Calculated properties

PBEsol on r²SCAN+rVV10 geometries run on slab model of the monoclinic ZrO2 (-111) surface (P21/c, free-standing, 5 cation layers), 1 HF adsorbed on each surface per 44 Å² cell (remark: not checked against measurements) finished: surface formation energy (mean of both faces, relative to the crystal and free HF at 0 K) = 0.44 J/m2, total energy referenced to the bulk monoclinic (P21/c) crystal and isolated HF molecules at T = 0 K = 121.0 meV per cation, average adsorption energy E_ads per HF molecule, referenced to the clean slab (negative if favourable) = -1.788 eV
one-shot HSE06 on r²SCAN+rVV10 orbitals and geometries run on slab model of the monoclinic Hf0.5Zr0.5O2 (011) surface (P21/c, free-standing, 16 cation layers), alternating Hf and Zr planes, bare surfaces (remark: not checked against measurements) finished: surface formation energy (mean of both faces) = 1.54 J/m2, ΔE_tot w.r.t. the bulk P21/c phase = 226.5 meV per cation
r²SCAN+rVV10 run on vacuum-separated HfO2 (001) slab containing 4 cation planes and constructed from the non-centrosymmetric orthorhombic structure (space group Pca2_1), polar axis [001], positive face: F⁻ added, negative face: O → F, 1 each per 26 Å² (remark: not checked against measurements) finished: surface formation energy (mean of both faces, relative to the crystal and free HF and H2O at 0 K) = 1.36 J/m2, energy with respect to the bulk monoclinic (P21/c) phase and isolated HF and H2O molecules at 0 K = 600.1 meV per cation, energy of the uncleaved crystal above the bulk monoclinic phase (space group P21/c) = 44.8 meV per cation, ΔE_vac (P+ surface minus P− surface) = -1.09 eV